Computed values

Within one-shot HSE06 on r2SCAN+rVV10 orbitals and geometries, a free-standing (-111) film of 5 cation layers cut from monoclinic (P21/c) Hf0.5Zr0.5O2 (Hf and Zr in alternate planes, with 3 HCl taken up on each face per 44 Å² cell) (remark: not checked against measurements; sensitive to the arrangement of H; the k-mesh can miss a band edge) is found to have a VBM depth below the mean vacuum level of the two faces of 8.76 eV, an electron affinity χ (two-surface average) of 4.00 eV and a calculated Eg (counting any surface states) of 4.76 eV.
an isolated slab with 3 metal-atom layers built from bulk P21/c HfO2 in the (111) orientation (per face and per 49 Å² cell: 4 O exchanged, each for 2 F) was studied in HSE06 on r2SCAN+rVV10 geometries (remark: this method missed its lab check; the k-mesh can miss a band edge), where its ionisation energy from the bulk band edge (mean of both faces) equals 10.61 eV.
an unsupported (001) nanosheet comprising 6 cationic layers of orthorhombic Pca21-ZrO2 (polarized along c, with Cl⁻ and H⁺ adsorbed on the positive and negative surfaces respectively, each at a coverage of 1 per 27 Å²) was studied in one-shot HSE06 on r2SCAN+rVV10 orbitals and geometries (remark: this method missed its lab check; sensitive to the arrangement of H; the k-mesh can miss a band edge), where its depth of the bulk valence band maximum below the vacuum level of the positive polar face equals 7.92 eV and its ionisation energy I from bulk Ev at the surface with negative bound charge equals 7.61 eV.